DFT results

aluminum impurity occupying germanium site 3 in plane 5, surrounded by 1 Ge and 3 Si, at an amorphous Ti$_{0.50}$(Si,Ge)0.50 contact on Si$_{0.5}$Ge$_{0.5}$ (sample 4)
functional: r2SCAN
dopant-induced volume change ΔV: -1.16 Å3
residual energy following removal of the dopant impurity: 0.0016 eV
unsigned residual change in volume following dopant removal: 1.1 Å3

oxygen on a monolayer of Mo on W(110), after 1.38 L of O2 at 300 K
functional: BEEF-vdW (VASP, hop ceiling: 0.1, runs: 64)
chemisorption energy of the last oxygen atoms added: -3.84 eV
average adsorption energy per O atom: -4.00 eV

Σ = 5 (310) coincidence-site-lattice boundary in Mo with S occupying interstitial void 1 in a 2-fold cell
functional: r²SCAN (CP2K, on a learned potential's structure, mesh ang: 28, transmission mesh ang: 130)
RA product: 0.863 fΩ m²

Σ13(510) GB in W containing an interstitial P impurity in cavity 3
functional: r²SCAN (VASP, on a learned potential's structure, coarse mesh)
segregation energy per point defect: -2.04 eV
grain boundary energy (GBE): 1.24 J/m2

oxygen adsorbed on a single atomic layer of ruthenium on palladium (111) subjected to -2% strain
functional: RPA (GPAW, k points: 12)
oxygen adsorption energy (θ = 1/4 ML): -2.81 eV

silicon atom jump along Si(0)-Si(III)-O at the interface between Si(001) and SiO$_2$ (model A, entry 1, with Si-Si distance 2.39 Å and Si-O-Si angle 118°)
functional: r²SCAN (VASP, relaxed, arrangements: 8, force limit: 0.02, mesh: 4)
E$_f$ (relative to the atom in c-Si): 3.59 eV

O* on Pt_ML/Ir(111) after O$_2$ exposure (1000 L, T = 450 K)
functional: BEEF-vdW (VASP)
chemisorption energy of the last oxygen atoms added: -0.55 eV
average adsorption energy per O atom: -0.47 eV

substitutional C on Ge site 3 (5 Ti, 1 Ge and 1 Si neighbors) in the amorphous Ti$_{0.50}$(Si,Ge)0.50 contact film on Si$_{0.5}$Ge$_{0.5}$ (sample 13)
functional: HSE06 (VASP, unrelaxed, k points: 2)
energy change on segregation from the bulk: -0.08 eV
shift in the Schottky barrier for electrons: -0.037 eV